Crystal & Case & Method & Remark & Quadrupole coupling C_Q of ¹⁷O [MHz] \\
\hline
amorphous-phase InGaZnO$_4$ & O atom (bonded to 1 In, 1 Ga and 1 Zn; 3.30 Å from the defect) at an O vacancy (charge +2; the missing O was bonded to 2 In and 1 Zn; nearest metals Zn at 2.1 Å, In at 2.2 Å, In at 2.4 Å, Ga at 3.1 Å and Ga at 3.4 Å) & LAK on r2SCAN geometries & such values missed their lab check; a learned potential made the glass & 5.77 \\